Q: What does LDA give for Ca2Sn2SbP (space group P4mm) (remark: doubtful: it includes the strain energy of another functional's geometry)?
A: The formation energy per atom is -0.66 eV/atom.

Q: What does r²SCAN+SOC give for LaRu2Ga2 (space group I4/mmm)?
A: The mean atomic volume is 18.8 Å³/atom.

Task: estimate the WC result for Ga2AlAsSb2 (space group Imm2).
Answer: formation energy per atom -0.21 eV/atom

Q: What does PBEsol give for Mg4HfSnO8 (space group F-43m)?
A: The Voigt–Reuss–Hill shear modulus is 66.40 GPa, the isotropic Young's modulus in the Voigt–Reuss–Hill (VRH) scheme is 173.7 GPa, the single-crystal elastic constant C11 is 207.0 GPa, the single-crystal elastic constant C12 is 122.6 GPa and the single-crystal elastic constant C44 is 89.98 GPa.

Task: estimate the HSE06 result for RuAl7 (space group Cmmm).
Answer: formation energy per atom -0.21 eV/atom

Task: estimate the HSE06 result for CuAuMg6Zn4 (space group Imm2) (remark: doubtful: the cell and its end members may not have kept one structure).
Answer: mixing energy relative to AuMg3Zn2 and CuMg3Zn2 in the Amm2 structure 3.728 meV/atom

Q: What does WC give for LuAgO (space group P4/nmm)?
A: The theoretical energy band gap is 0.00 eV.

Q: What does HISS give for PbCd2S3 (space group Imm2) (+1.5% uniaxial strain along [001])?
A: The theoretical min. direct gap is 2.822 eV.

Task: estimate the PBEsol result for Sn2Pt2S7Te (space group Cm) (+1.8% shear strain between [001] and [010]).
Answer: theoretical energy band gap 0.40 eV

Task: estimate the PBEsol result for KNaCa2Br6 (space group R3).
Answer: formation energy per atom -2.01 eV/atom

Task: estimate the HSE06 result for Ti4Ta4CrMo (space group P-1).
Answer: mean atomic volume 16.7 Å³/atom

Task: estimate the r2SCAN result for CaCuN (space group P42/mmc).
Answer: cell parameter a 3.678 angstrom, length of lattice vector c 6.764 angstrom, density 4.270 g/cc and mean nearest-neighbour distance 2.059 angstrom